[ωB97M-V/SMD//B3LYP-D4] the aqueous cleavage of the Si-N bond of Si(OH)3-NHSiH3 (a cluster model of silicon nitride) by H3PO4 with H3O⁺, 3 further explicit waters, etchant at 1 mol/L, its parts already together, associative path (remark: this method missed its lab check; ωB97M-V's Si-N barriers are far below those from measured etch rates): effective activation Gibbs energy at 25 °C (maximum rise above the lowest preceding minimum, reactants included) = 32.1 kJ/mol, log10 k (Eyring, per bond, k in s⁻¹, 25 °C, 1 M preassociated etchant) = 7.2
[ωB97M-V/SMD//B3LYP-D4] cleavage of the Y–O bond of the yttrium silicate cluster model Y(OH)2(H2O)-OSi(OH)3 by HF2⁻ in water, 3 further explicit waters, etchant at 1 mol/L, a path on which the metal first binds the new group (remark: this method missed its lab check; the metal has fewer neighbors than in many solids, so may react far more easily than its film; the metal may hold too few waters; ωB97M-V's barriers on metals are below measured ones; forms with a further bridge, which can be much lower, were left out): effective activation Gibbs energy at 25 °C (maximum rise above the lowest preceding minimum, reactants included) = 47.5 kJ/mol, log10 k (Eyring, per bond, k in s⁻¹, 25 °C, 1 M etchant) = 4.5
[r2SCAN-D4/SMD//B3LYP-D4] solution-phase Si-Si bond oxidation of Si(OH)3-SiH3 (Si cluster model, oxidizer: H2O2, solvent: water), 3 further explicit waters, etchant at 1 mol/L, multistep oxidation (remark: this method missed its lab check): effective activation Gibbs energy at 25 °C (maximum rise above the lowest preceding minimum, reactants included) = 57.4 kJ/mol, log10 k (Eyring, per bond, k in s⁻¹, 25 °C, 1 M etchant) = 2.7
[r2SCAN-D4/SMD//B3LYP-D4] the aqueous cleavage of the Si-O bond of Si(CH3)2(CH2OC(O)(C(CH3)(=CH2)))-OCH2CH3 by acid hydrolysis with H3O⁺, 3 further explicit waters, etchant at 1 mol/L, associative path (remark: this method missed its lab check): effective activation Gibbs energy at 25 °C (maximum rise above the lowest preceding minimum, reactants included) = 69.1 kJ/mol, log10 k (Eyring, per bond, k in s⁻¹, 25 °C, 1 M etchant) = 0.7
[ωB97M-V/C-PCM//B3LYP-D4] NH3-facilitated splitting of the Si–N linkage of Si(NH2)2F-NHSiH3 (a molecular model of silicon nitride) by water in aqueous media, 3 further explicit waters, etchant at 1 mol/L, associative path (remark: this method missed its lab check; probably overstates the barrier, as another protonated group would leave first; another path, with a much lower barrier, may be taken instead; ωB97M-V's Si-N barriers are far below those from measured etch rates): effective activation Gibbs energy at 25 °C (maximum rise above the lowest preceding minimum, reactants included) = 60.5 kJ/mol, log10 k (Eyring, per bond, k in s⁻¹, 25 °C, 1 M etchant) = 2.2
[r2SCAN-D4/SMD//B3LYP-D4] Ge–Sn bond cleavage in GeF3-SnH3 (a cluster model of GeSn) by F⁻ in aqueous solution, 3 further explicit waters, etchant at 1 mol/L, an alternative to the lowest path found, associative path (remark: this method missed its lab check; rough, as a constrained structure stands in for a saddle): effective activation Gibbs energy at 25 °C (maximum rise above the lowest preceding minimum, reactants included) = 99.2 kJ/mol
[PBE0-D3(BJ)/SMD//B3LYP-D4] Si-Si bond hydrolysis (Si cluster model: Si(OH)3-SiH3, assisting ion: F⁻, solvent: water), 3 further explicit waters, etchant at 1 mol/L, an alternative to the lowest path found, associative path (remark: this method missed its lab check): effective activation Gibbs energy at 25 °C (maximum rise above the lowest preceding minimum, reactants included) = 77.5 kJ/mol
[r2SCAN-D4/SMD//B3LYP-D4] the aqueous cleavage of the Si-O bond of Si(CH3)2(OH)-OSi(OH)3 (a cluster model of a low-k organosilicate) by acid hydrolysis with H3O⁺, 3 further explicit waters, etchant at 1 mol/L, associative path (remark: this method missed its lab check; probably too high, as the hydronium must stay beside the bond): effective activation Gibbs energy at 25 °C (maximum rise above the lowest preceding minimum, reactants included) = 100.0 kJ/mol, log10 k (Eyring, per bond, k in s⁻¹, 25 °C, 1 M etchant) = -4.7
[PBE0-D3(BJ)/SMD//B3LYP-D4] Ge(GeH3)3–OH + H3PO4 reaction in water (Ge–O cleavage, cluster model of Ge), 3 further explicit waters, etchant at 1 mol/L, associative path (remark: this method missed its lab check; rough, as its top isn't a saddle): effective activation Gibbs energy at 25 °C (maximum rise above the lowest preceding minimum, reactants included) = 52.1 kJ/mol, log10 k (Eyring, per bond, k in s⁻¹, 25 °C, 1 M etchant) = 3.7
[LC-ωPBE-D3(BJ)/SMD//B3LYP-D4] cleavage of the Sn–O bond of the tin silicate cluster model Sn(OH)3-OSi(OH)3 by OH⁻ in water, 3 further explicit waters, etchant at 1 mol/L, hydrolysis (remark: this method missed its lab check; rough, as its top isn't a saddle; the metal has fewer neighbors than in many solids, so may react far more easily than its film; the metal may hold too few waters; ωB97M-V's barriers on metals are below measured ones; forms with a further bridge, which can be much lower, were left out): effective activation Gibbs energy at 25 °C (maximum rise above the lowest preceding minimum, reactants included) = 37.2 kJ/mol, log10 k (Eyring, per bond, k in s⁻¹, 25 °C, 1 M etchant) = 6.3
[ωB97M-V/C-PCM//B3LYP-D4] Si–O bond cleavage in Si(OSiH3)3-OH (a cluster model of SiO2) by H2PO4⁻ in aqueous solution, 3 further explicit waters, etchant at 1 mol/L, associative path (remark: this method missed its lab check): effective activation Gibbs energy at 25 °C (maximum rise above the lowest preceding minimum, reactants included) = 47.3 kJ/mol, log10 k (Eyring, per bond, k in s⁻¹, 25 °C, 1 M etchant) = 4.5
[PBE0-D3(BJ)/SMD//B3LYP-D4] the aqueous cleavage of the Si-O bond of Si(OH)3-OB(OH)3⁻ (a cluster model of borosilicate glass) by HF2⁻, 3 further explicit waters, etchant at 1 mol/L, associative path (remark: this method missed its lab check; continuum solvation is poor at so high a charge): effective activation Gibbs energy at 25 °C (maximum rise above the lowest preceding minimum, reactants included) = 60.3 kJ/mol, log10 k (Eyring, per bond, k in s⁻¹, 25 °C, 1 M etchant) = 2.2
[PBE0-D3(BJ)/SMD//B3LYP-D4] splitting of Si(CH3)2F–OSiH3 (a cluster mimicking low-k organosilica) at the Si–O bond by F⁻ in water, 3 further explicit waters, etchant at 1 mol/L, associative path (remark: this method missed its lab check): effective activation Gibbs energy at 25 °C (maximum rise above the lowest preceding minimum, reactants included) = 75.2 kJ/mol, log10 k (Eyring, per bond, k in s⁻¹, 25 °C, 1 M etchant) = -0.4
[PBE0-D3(BJ)/SMD//B3LYP-D4] Si–N bond cleavage in SiH(NH2)2–NHSiH3 (cluster model of H-rich nitride or polysilazane) by HF with H3O⁺ in aqueous solution, 3 further explicit waters, etchant at 1 mol/L, its parts already together, a second alternative to the lowest path found, associative path (remark: this method missed its lab check; ωB97M-V's Si-N barriers are far below those from measured etch rates): effective activation Gibbs energy at 25 °C (maximum rise above the lowest preceding minimum, reactants included) = 34.7 kJ/mol
[LC-ωPBE-D3(BJ)/SMD//B3LYP-D4] oxidation of the Ge-H bond in the SiGe cluster model GeH2(SiH3)-H by aqueous peracetic acid, 3 further explicit waters, etchant at 1 mol/L, one-step oxidation (remark: this method missed its lab check; B3LYP-D4 and ωB97M-V disagree, so the saddle may be misplaced; ωB97M-V's barriers for Ge and SiGe are far above those from measured etch rates): effective activation Gibbs energy at 25 °C (maximum rise above the lowest preceding minimum, reactants included) = 154.2 kJ/mol, log10 k (Eyring, per bond, k in s⁻¹, 25 °C, 1 M etchant) = -14.2
[r2SCAN-D4/SMD//B3LYP-D4] the aqueous cleavage of the Si-Si bond of Si(SiH3)3-SiH3 (a cluster model of silicon) by F⁻, 3 further explicit waters, etchant at 1 mol/L, direct path with no adduct (remark: this method missed its lab check): effective activation Gibbs energy at 25 °C (maximum rise above the lowest preceding minimum, reactants included) = 133.1 kJ/mol, log10 k (Eyring, per bond, k in s⁻¹, 25 °C, 1 M etchant) = -10.5